ZrSi₃O₈ (C2/m, No. 12) by DFT-PBEsol => mean electron effective mass 1.07 m_e
NbW₂Mo (P4mm, No. 99) by DFT-PBEsol => formation energy -0.07 eV/atom